Formula & Space group & Method & Net magnetic moment [μB per atom] \\
\hline
monoclinic Bi3S2Te2 & C2/m & r2SCAN+rVV10 & 0.0 \\